{"formula": "In-Ga-Zn oxide (amorphous, 1:1:2 metal atomic ratio)", "case": "O atom (bonded to 2 In and 2 Zn; 3.05 Å from the defect) at an O vacancy holding two H (charge +2; as one H on metal and a hydroxyl; the missing O was bonded to 2 In and 2 Zn; nearest metals Zn at 1.8 Å, In at 2.1 Å, In at 2.4 Å, Zn at 3.0 Å and Ga at 3.4 Å)", "xc": "LAK on r²SCAN geometries", "remark": "such values missed their lab check; a learned potential made the glass", "¹⁷O NMR quadrupolar coupling parameter C_Q [MHz]": -2.29}
{"formula": "an isolated pair of neutral Mg and Cs atoms", "case": "lowest electronic state found, relative to the separate atoms", "xc": "scalar-relativistic LDA", "remark": "not checked against measurements", "interatomic potential at 1.1 Å [eV]": 86.44, "interatomic potential at 1.2 Å [eV]": 62.61, "interatomic potential at 1.3 Å [eV]": 45.82, "interatomic potential at 1.4 Å [eV]": 33.60, "interatomic potential at 1.5 Å [eV]": 24.64, "interatomic potential at 1.6 Å [eV]": 18.10}
{"formula": "In-Ga-Zn oxide (amorphous, 2:2:1 metal atomic ratio)", "case": "Ga atom (neighbours O at 1.82, 1.83, 1.88 and 1.92 Å; nearest metal Ga at 3.08 Å; 2.44 Å from the defect) at interstitial H (charge 0; as H on metal; nearest metals In at 2.3 Å, Ga at 2.3 Å, In at 2.4 Å, Ga at 2.4 Å and Ga at 2.9 Å)", "xc": "HSE06 on r²SCAN geometries", "remark": "a learned potential made the glass; this form is never the stable one in HSE06", "s-orbital spin population in the atom's PAW sphere [electrons]": -0.003, "spin-up minus spin-down p occupancy of the atom's PAW sphere [electrons]": -0.004, "d contribution to the atomic spin moment inside the PAW sphere [electrons]": -0.001}
{"formula": "gas-phase reaction GaCl2(OiPr) → GaCl2(OH) + propene", "xc": "ωB97M(2)//PBE0-D3(BJ)", "remark": "not checked against measurements", "reaction enthalpy at 298 K [kJ mol⁻¹]": 63.8}
{"formula": "In-Ga-Zn oxide (amorphous, 5:1:6 metal atomic ratio)", "case": "O atom (neighbours Zn at 1.92 Å (which has 4 O), Zn at 1.99 Å (4 O), Zn at 2.13 Å (5 O), In at 2.18 Å (6 O)), undefected host, quenched structure no. 2", "xc": "HSE06 ΔSCF on r²SCAN geometries", "remark": "not checked against measurements; a learned potential made the glass", "O 1s chemical shift in binding energy, referenced to the average of all O sites in the defect-free film [eV]": 0.08}
{"formula": "Lu4NiGa12", "sg": "Im-3m", "case": "r2SCAN structure", "xc": "LAK", "ρ₀ × λ, isotropic constant electron mean free path [×10⁻¹⁶ Ω m²]": 31.7}
{"formula": "the gas-phase reaction HfCpCl3 + cyclo[OSiH2OSiH2OSiH2] → Hf(OSiH2OSiH2OSiH2Cl)CpCl2", "case": "second reactant: a molecular model of a siloxane ring of three Si; surface modeled: silica", "xc": "ωB97M-V//ωB97X-D3(BJ)", "remark": "not checked against measurements", "enthalpy of reaction at 298 K [kJ mol⁻¹]": -20.9, "ΔG_rxn (100 °C, 1 bar) [kJ mol⁻¹]": 42.6, "ΔG_rxn (200 °C, 1 bar) [kJ mol⁻¹]": 61.1, "ΔG_rxn (300 °C, 1 bar) [kJ mol⁻¹]": 79.5, "ΔG_rxn (400 °C, 1 bar) [kJ mol⁻¹]": 98.0}
{"formula": "free-standing (100) film of 5 cation layers cut from body-centred tetragonal (P42/mnm) ZnO", "case": "indexed with a = 5.5 Å, b = 5.5 Å, c = 3.3 Å, no adsorbates", "xc": "PBEsol on r²SCAN+rVV10 geometries", "remark": "not checked against measurements", "specific surface energy (mean of both faces) [J/m²]": 0.67, "E_rel (ref. bulk WZ, P63mc) [meV per cation]": 212.3, "energy of the crystal that it was cut from relative to the bulk wurtzite (P63mc) phase [meV per cation]": 61.9, "magnitude of the vacuum potential step across the slab [eV]": 0.00}
{"formula": "the reaction CF2O* → CFO* + F* on Rh(111)", "xc": "harmonic transition-state theory on RPBE//rev-vdW-DF2", "remark": "no saddle was found on the path; the reactant is unbound in this method, so this means little", "log10 of the forward rate coefficient in s⁻¹ at 200 °C": 12.9, "log10 of the forward rate coefficient in s⁻¹ at 300 °C": 13.1, "log10 of the forward rate coefficient in s⁻¹ at 400 °C": 13.1}
{"formula": "α-gallium(III) nitride", "case": "Fe-on-Ga substitution, charge -1, spin 2, about Cs symmetry, nucleus: Ga with 4 N at 1.91 to 1.96 Å, 3.17 Å from the atom with the most spin, mean of 2 alike", "xc": "DFT-HSE06", "remark": "the isotropic part lacks core polarization", "smallest-magnitude principal value of the ⁶⁹Ga hyperfine tensor [MHz]": 9.30, "gallium-69 hyperfine parameter along the principal axis of second-strongest coupling [MHz]": 10.3, "principal value of A(⁶⁹Ga) with the greatest magnitude [MHz]": 11.8}
{"formula": "Si-Si bond cleavage in Si(OH)3-SiH3 (a cluster model of silicon) by H2F3⁻ in aqueous solution", "case": "with 3 extra explicit water molecules and 1 M etchant, via an associative route", "xc": "DLPNO-CCSD(T)/CBS//B3LYP-D4 plus ωB97M-V/SMD solvation", "remark": "this method missed its lab check; the change with temperature is unreliable", "base-10 logarithm of the per-bond Eyring rate in s⁻¹ at 80 °C and an etchant concentration of 1 mol L⁻¹": 2.8}
{"formula": "the reaction cyclo[C(CHCH3)CHCH(O)CHCHCH]* + O* → cyclo[C(CHCH2)CHCH(O)CHCHCH]* + OH* on Mo(111)", "xc": "r²SCAN+rVV10//rev-vdW-DF2", "remark": "the same calculation in rev-vdW-DF2 missed its lab check", "activation energy Ea (reference: reactants adsorbed separately) [eV]": 0.91}
{"formula": "CH2CH(ads) → CH2C(ads) + H(ads) on ε-TaN(10-11) (N termination)", "xc": "RPBE//rev-vdW-DF2", "energy barrier for the surface reaction from the adsorbed initial state [eV]": 0.83}
{"formula": "amorphous In-Zn oxide (In:Zn = 1:3)", "case": "O atom (of those within 4 Å) whose 1s level changes most at an O vacancy (charge +2)", "xc": "r²SCAN with a full core hole", "remark": "such values missed their lab check; a learned potential made the glass; some sites include a lasting rearrangement of the glass", "1σ spread in the O K-edge centroid shift across 16 sites [eV]": 0.22, "O K-edge absorption centroid shift relative to the same atom without the defect, averaged over the 4 sites coordinated by 2 In and 2 Zn [eV]": 0.01, "O K-edge absorption centroid shift relative to the same atom without the defect, averaged over the 6 sites coordinated by 1 In and 3 Zn [eV]": -0.02, "shift of the centroid of the O K-edge absorption (relative to the same atom without the defect, mean over the 3 sites where it's bonded to 4 Zn) [eV]": -0.27}
{"formula": "methyl-terminated OSG (SiCOH) with Me/Si ≈ 0.33 (Si30C10O55H30 cell)", "case": "reaction Si-O + NH3 → Si-NH2 + H-O of one molecule with one Si-O bond, transition structure for scission of a representative 1.62 Å bond in a 137° Si–O–Si bridge, target Si bound to 4 O, departing O to 2 Si", "xc": "r²SCAN+rVV10", "remark": "the glass is a bond-switching model", "net atomic charge on the attacked Si (Bader) [e]": 3.22, "AIM charge on the departing oxygen atom [e]": -1.52, "Bader charge q of the N from the incoming molecule [e]": -1.54, "Bader charge of the transferred hydrogen [e]": 0.62}
{"formula": "the aqueous cleavage of the Ge-Ge bond of Ge(GeH3)2(OH)-GeH3 (a cluster model of germanium) by F⁻", "case": "3 further explicit waters, etchant at 1 mol/L, direct path with no adduct", "xc": "LC-ωPBE-D3(BJ)/SMD//B3LYP-D4", "remark": "this method missed its lab check; no saddle was found, so a constrained structure stands in for it", "Gibbs free energy of the first transition state (Ge-F bond formation and Ge-Ge bond cleavage) relative to the separated reactants at 25 °C [kJ mol⁻¹]": 139.7}
{"formula": "single-atom I adsorbate on the Ni(111) facet", "xc": "r²SCAN+rVV10//rev-vdW-DF2", "remark": "the same calculation in rev-vdW-DF2 missed its lab check on binding energies", "harmonic-oscillator adsorption free energy at 10 Pa, 200 °C [eV]": -2.41, "harmonic-oscillator adsorption free energy at 10 Pa, 300 °C [eV]": -2.21, "harmonic-oscillator adsorption free energy at 10 Pa, 400 °C [eV]": -2.00}
{"formula": "the reaction Al(CH3CH(CH2)CH3)3* → Al(CH3CH(CH2)CH3)2* + CH3CH(CH2)CH3* on Al/Ir-terminated IrAl(110)", "xc": "r²SCAN+rVV10//rev-vdW-DF2", "remark": "this method puts whole depositions too far uphill", "reaction energy with each species adsorbed separately [eV]": -1.13}
{"formula": "a-InGaZnO4 (low density, 5.24 g/cc)", "case": "Ga atom (bonded to 4 O at 1.81 to 1.86 Å) (the higher in coupling of 2 such), undefected host, quenched structure no. 8", "xc": "DFT-r2SCAN", "remark": "such values missed their lab check; a learned potential made the glass", "nuclear quadrupole coupling constant C_Q of ⁷¹Ga [MHz]": 18.3, "EFG asymmetry parameter η": 0.41}
{"formula": "gaseous SnCl4", "xc": "ωB97X-D3(BJ)", "dipole moment [D]": 0.02}
{"formula": "Bi-substituted GaAs (F-43m, As-site dopant fraction 6.25%, dopant concentration 1.4×10²¹ cm⁻³)", "case": "periodic dopants in the neutral charge state, lattice vectors of the r2SCAN-relaxed undoped host, spin-orbit effects omitted", "xc": "LAK on r²SCAN geometries", "remark": "not checked against measurements", "ΔE_VBM (doped minus undoped, host cores aligned) [eV]": 0.169, "band-unfolding weight of the VBM state [%]": 91, "bismuth character of the valence band edge [%]": 12, "CBM energy of the doped crystal relative to the pristine CBM, after alignment at the host cores [eV]": 0.026, "CBM spectral weight [%]": 93, "Bi character of the CBM [%]": 1.8}
{"formula": "S-site Cl in free-standing 1T-HfS2 single layer", "xc": "r²SCAN+rVV10 + spin-orbit coupling", "remark": "a shallow level, mostly set by the cell's size; depends on the cell's size; such values missed their lab check", "E(+/0) - E_VBM [eV]": 1.33, "donor ionization energy (+/0) [eV]": 0.23, "vacuum-aligned ε(+1/0) [eV]": -5.31}
{"formula": "the gas-phase dissociative electron attachment e⁻ + ZnMe(NCO) → Zn(NCO) + CH3⁻", "xc": "PBE0-D3(BJ)//ωB97X-D3(BJ)", "remark": "not checked against measurements", "thermochemical threshold Eth(0 K) [eV]": 3.31}
{"formula": "BH2F(ads) → BH2(ads) + F(ads) on the Ru(0001) surface", "xc": "r²SCAN+rVV10//rev-vdW-DF2", "remark": "not checked against measurements; a bond is so stretched that an adsorbate may be little more than its pieces", "reaction energy with each species adsorbed separately [eV]": 0.88}
{"formula": "amorphous In-Ga oxide (In:Ga = 2:1)", "case": "In atom (with a share of the trapped electrons; neighbours O at 2.05, 2.25 and 2.35 Å; H at 2.23 Å; nearest metal In at 2.91 Å; 1.71 Å from the defect) at an O vacancy holding one H (charge -1; as H on metal; the missing O was bonded to 3 In and 1 Ga; nearest metals In at 1.7 Å, Ga at 2.2 Å, In at 2.2 Å, Ga at 2.5 Å and Ga at 3.5 Å)", "xc": "DFT-r2SCAN", "remark": "a learned potential made the glass; metals trap two of the electrons, and in HSE06 such forms are almost never as stable as charge +1", "increase in s-electron count within the atomic sphere relative to the same atom without the defect": 0.19}
{"formula": "Cl-terminated Si0.5Ge0.5(100)-(2×1) (one Cl per dimer atom)", "xc": "HSE06 ΔSCF on r²SCAN+rVV10 geometries", "remark": "one random arrangement of the alloy", "BE(Si 2p3/2) relative to E_vac for interior atoms ~6 Å beneath the surface (single-line experimental calibration) [eV]": 105.43}
{"formula": "an O vacancy near the interface of amorphous Al2O3 on amorphous SiO2", "case": "4.5 Å into the amorphous SiO2 from interface 2, at a site bonded to 2 Si", "xc": "DFT-HSE06", "remark": "one site in one model", "net spin polarization N↑ − N↓ in charge state +1 [μB]": 1, "shortest Si-Si distance across the vacancy in charge state +1 [Å]": 4.53, "Hirshfeld spin population of the most spin-polarized atom, Si, charge state +1 [μB]": 0.68}
{"formula": "gas-phase reaction HCl + SiH(OSiH3)3 → H2 + SiCl(OSiH3)3", "case": "second reactant: a molecular model of a hydride; surface modeled: silica", "xc": "PW6B95-D3(BJ)//ωB97X-D3(BJ)", "remark": "not checked against measurements", "enthalpy of reaction at 298 K [kJ mol⁻¹]": -91.5}
{"formula": "Si(100)-(2×1), with one Cl on each dimer atom", "case": "F atom (bonded to Hf; F-Hf 1.88 Å; one of 3 alike) of intact adsorbed HfF4, coverage 0.85 per nm²", "xc": "r²SCAN ΔSCF on r²SCAN+rVV10 geometries", "remark": "its lab check passed, but had no case like this; at best metastable, as a reacted form is lower", "F 1s XPS peak position on a binding-energy scale zeroed at the adsorbate-free surface's vacuum level and calibrated with one measured line [eV]": 690.45}
{"formula": "CaPbPd", "sg": "Pnma", "case": "r2SCAN-optimized geometry with lattice parameters b < a < c", "xc": "LAK", "ballistic conductance per unit area across the (001) plane [×10¹⁵ S/m²]": 0.388, "ballistic conductance per unit area across the (100) plane [×10¹⁵ S/m²]": 0.303, "ballistic conductance per unit area across the (010) plane [×10¹⁵ S/m²]": 0.375, "ballistic conductance per unit area across the (110) plane [×10¹⁵ S/m²]": 0.355, "ballistic conductance per unit area across the (101) plane [×10¹⁵ S/m²]": 0.365, "ballistic conductance per unit area across the (011) plane [×10¹⁵ S/m²]": 0.395}
{"formula": "elemental silver (Ag)", "sg": "Fm-3m", "case": "pair of substitutional In and Pd atoms on the Ag sublattice, 108-atom host supercell", "xc": "DFT-r2SCAN", "In–Pd interatomic distance (most energetically favourable geometry identified) [Å]": 2.79}
{"formula": "the reaction AlF2* → AlF* + F* on Al-terminated γ-TiAl(110)", "xc": "rev-vdW-DF2", "remark": "this method missed its lab check", "energy barrier for the surface reaction from the adsorbed initial state [eV]": 0.61}